Calculated properties

We ran r²SCAN+rVV10 on the clean p(2×2)-reconstructed Si(100) surface with asymmetric (buckled) dimers after uptake of 1.7 HCl/nm² (simulation cell with a 1.18 nm² cross-section parallel to the surface) (remark: from a provisional projection) and found that its ICOHP(H-Si), mean for added H bonded to 1 Si is -6.12 eV and its mean ICOBI per H–Si bond, added H with 1 Si neighbors is 0.94.

We ran r²SCAN+rVV10 on initially bare NiSi(010), in the setting Pnma, whose b is the shortest axis, after adsorbing 21.3 H per nm² (1.13 nm² cell) (remark: a rebuilt layer, which a real surface needn't reach; from a provisional projection; the starting surface has a lower form) and found that its ICOHP(H-Si), mean for added H bonded to 1 Si is -6.03 eV and its mean ICOBI per H–Si bond, added H with 1 Si neighbors is 0.87.